Simulation summary

DSH run on ScInPbCl6 [P312] finished: theoretical band-gap energy = 5.1 eV
TASK run on calcium hafnium manganese oxide (Ca3HfMn2O9) [P-3m1, #164], on the lattice of Sr3HfMn2O9 (remark: doubtful) finished: electron band mass = 0.76 m₀